DFT-r2SCAN predicts that xenotime YPO4 (I41/amd) has a percentage change in lattice constant a for a volume change of 1% of 0.42 and a percentage change in lattice constant c for a volume change of 1% of 0.16.

DFT-r2SCAN gives orthorhombic Pb₂OClF (Cmme) (at T = 300 K) a lattice contribution to the thermal conductivity along a within one grain of size 100 nm of 1.9 W/m-K, a lattice thermal conductivity along the b axis within a single 100 nm grain of 0.70 W/m-K and a lattice thermal conductivity along the c axis within a single 100 nm grain of 1.2 W/m-K.